Calculated properties

r2SCAN+U gives BaCoP2O7 (P-1) (at 600 K) a 50% quantile of the κL-weighted phonon frequency distribution of 50 1/cm and a 90% quantile of the κL-weighted phonon frequency distribution of 353 1/cm.